(101) face of α-cristobalite (SiO2) bearing 4.9 single silanols (≡Si–OH) per square nanometre, reaction O-AlMe2* + iPrOH → O-AlMe(OiPr)* + CH4 (co-reactant's ligand exchange; following O-H* + AlMe3 → O-AlMe2* + CH4; the grafted Al is bonded to one O and one OH of the surface), cell area 1.63 nm² | rev-vdW-DF2//r2SCAN+rVV10 (remark: r2SCAN+rVV10 missed its lab check on barriers) | activation energy from the adsorbed state 0.82 eV | ETS relative to the separated reactants -0.25 eV | reverse activation energy relative to the adsorbed products 1.10 eV
Ge(111), with one H on each top Ge atom, etch step (*Ge)GeH(OH)2 + HF(g) → *GeH + GeHF(OH)2(g) (HF breaking the last Ge-Ge back bond), 1.25 nm² cell | r2SCAN+rVV10 (remark: this method missed its lab check on barriers) | activation energy from the adsorbed state 1.85 eV | barrier height relative to the separated reactants 1.27 eV | reverse activation energy relative to the adsorbed products 1.61 eV
otherwise H-covered Si(001)-2×1 with rebonded SB steps, reaction BCl3(g) → BCl2* + Cl* (dissociative adsorption) at the two atoms of the upper terrace's last dimer (bare Si and bare Si), 4.73 nm² cell | rev-vdW-DF2//r2SCAN+rVV10 (remark: r2SCAN+rVV10 missed its lab check on barriers; a bare dimer is flat rather than buckled in some state; a barrierless path may exist) | activation energy from the adsorbed state -0.03 eV | transition state energy with respect to the isolated reactants -0.32 eV | reverse reaction barrier 1.86 eV | overall barrier height, largest energy difference between any state and a later, higher one 0.00 eV